Simulation summary

Crystal & Space group & System & Functional & Remark & Result \\
\hline
AFI-type AlPO4 at 370 K and 5 bar & - & 10% SF6 in N2 & PBE-D4 & - & adsorbent selectivity 313 \\
Rb2In2S5 & C2/c, monoclinic & - & r2SCAN+rVV10 & - & computed bandgap energy 2.64 eV \\
HfZrTe2O8 & Pnc2 & - & r2SCAN+D4 & - & E_f -2.42 eV atom⁻¹ \\
Y3Si5/Si (La first, B fraction 1/3 in plane 1, doping 2.5 × 10²⁰ cm⁻³) & - & - & PBE & - & work of separation 2.30 J m-2; EF depth into the slab bands 0.00 eV; log10 of ρc for the p-type contact -8.68 Ω cm² \\
Ge: germanium with 2 N and 1 Si added, in charge state +2, structure a60867 & - & - & PBEsol & - & energy difference ΔE with respect to the starting configuration -0.88 eV \\
LaRh6Ge4 & P-6m2 & - & r²SCAN & - & total magnetic moment per atom 0.00 μB/atom \\
PbBeF6 & P2_1/c, monoclinic & - & HSE & - & computed bandgap energy 5.09 eV \\
(110) Th3Ni3Sb4 surface & I-43d, cubic & different surface termination, without spin polarization & r2SCAN+rVV10 & may be polar & surface formation energy 1.72 J m-2 \\